α-cristobalite SiO2(101) terminated by 4.9 non-geminal single silanol groups per nm², reaction O-H* + O-HfCl3* → (O)2HfCl2* + HCl (later ligand exchange; following O-H* + HfCl4 → O-HfCl3* + HCl; the grafted Hf is bonded to one O and one OH of the surface), 1.63 nm² slab cell by HSE06-D3(BJ)//r2SCAN+rVV10 (remark: r2SCAN+rVV10 missed its lab check on barriers) => activation barrier 0.71 eV, reverse barrier (from the adsorbed products) 0.17 eV, overall barrier (largest rise from any state to a later one, desorption included) 0.74 eV
clean Si(001)-2×1 with rebonded SB steps, reaction AsH2C(CH3)3(g) → AsHC(CH3)3* + H* (dissociative adsorption) at the two atoms of the upper terrace's last dimer (bare Si and bare Si), 4.73 nm² cell by rev-vdW-DF2//r2SCAN+rVV10 (remark: r2SCAN+rVV10 missed its lab check on barriers; a bare dimer is flat rather than buckled in some state; other bonds change too; the steps were kept buckled, though a level form with spins is lower in some methods) => activation barrier (from the adsorbed state) 0.75 eV